First-principles data

compound & symmetry & case & method & longest Ga bond length in the first coordination shell [Å] & average transverse strain [%] \\
\hline
In2GaSb3 & Imm2 & +2.4% uniaxial strain along [100] & DFT (PBEsol) & 2.711 & -0.684 \\